First-principles data

[rev-vdW-DF2 on r²SCAN+rVV10 geometries] Si-rich a-SiN:H with 13 at.% H (Si52N56H16 model), reaction Si-N + HF → Si-F + H-N of one molecule with one Si-N bond, at one 1.78 Å bond picked for a low transition state, with the attacked Si bonded to 3 N and 1 Si, and the leaving N to 3 Si at angles of 103° and 113° to the bond (remark: barely checked against measurements; the glass is a bond-switching model; probably about 0.2 eV too low, to judge by coupled cluster on molecules; the attacked bond doesn't fully break): ΔE‡ (relative to the separated gas molecule and glass) = -0.22 eV, ΔE‡ relative to the molecule's lowest minimum beside the bond = 0.27 eV
[r²SCAN+rVV10] hydroxylated m-ZrO2(-111) with 4.5 bridging OH/nm², reaction [C2H3O2]* + MoCl5 → Cl* + [C2H3O2]MoCl4* at a full inhibitor layer of acetic acid (bound by AcOH + OH* → C2H3O2* + H2O; 4.5 per nm²), 1.33 nm² cell (remark: an unconfirmed saddle; other bonds change too): Bader charge on the reacting Zr atom in the transition state = 2.67 e, Bader charge on the reacting O atom in the transition state = -1.17 e, Bader charge on the reacting Mo atom in the transition state = 2.25 e, Bader charge on the reacting Cl atom in the transition state = -0.64 e
[HSE06 on r²SCAN geometries] amorphous indium gallium oxide with an atomic In:Ga ratio of 1:5, O atom (bonded to 2 In and 2 Ga; 3.96 Å from the defect) at an O vacancy holding two H (charge +2; as one H on metal and a hydroxyl; the missing O was bonded to 1 In and 3 Ga; nearest metals Ga at 1.9 Å, Ga at 2.2 Å, Ga at 2.3 Å, In at 2.5 Å and Ga at 3.6 Å) (remark: such values missed their lab check; a learned potential made the glass; the sign means little, as η is near 1): ¹⁷O quadrupole coupling constant (C_Q) = -2.18 MHz
[PBE0-D3(BJ) on r²SCAN+rVV10 geometries] amorphous-phase In2O3, reaction In-O + H2O → In-OH + H-O of one molecule with one In-O bond, at one 2.15 Å bond picked as typical, with the attacked In bonded to 5 O, and the leaving O to 4 In at angles of 96°, 102° and 110° to the bond (remark: a learned potential made the glass; the molecule falls apart with no barrier; the attacked bond doesn't fully break): theoretical Eg (supercell, Γ, product state) = 2.82 eV